First-principles data

When GaIn2Zr in No. 139 is calculated with DFT (PBEsol), the elastic Debye temperature θ_D is 340.4 K.

When Ti2WCu in P4/mmm is calculated with DFT (PBEsol), the elastic Debye temperature θ_D is 340.1 K.

We ran SevenNet-0 (machine-learned potential) on CoNiRe4Sn6 in No. 71 and found that its elastic Debye temperature θ_D is 166.5 K.

We ran DFT (PBEsol) on CuLaNiZn in No. 160 and found that its elastic Debye temperature θ_D is 264.4 K.